Task: estimate the r²SCAN+rVV10 result for the SrAlGeH (112̄0) surface in P3m1, no. 156.
Answer: ionization energy 4.11 eV

Q: What does r²SCAN+rVV10 give for the (11-20) surface of BaAlGeH in P3m1?
A: The ionization energy is 3.75 eV.

Task: estimate the r²SCAN+rVV10 result for the Ba₂AgO₂Br (101̄4) surface in R3̄m, no. 166.
Answer: ionization energy 4.25 eV